DFT results

Formula	Symmetry	System	Theory	Remark	Isotropic hyperfine parameter a for ²⁷Al [MHz]	²⁷Al anisotropic hyperfine constant b (A∥ = a + 2b) [MHz]
α-Al2O3	R-3c	F on O's site next to interstitial H, charge -1, spin 1/2, about C1 symmetry, nucleus: Al with 1 F at 1.82 Å and 5 O at 1.91 to 2.06 Å, 2.66 Å from the atom with the most spin	HSE	this charge is never the stable one; the isotropic part lacks core polarization	422	16.3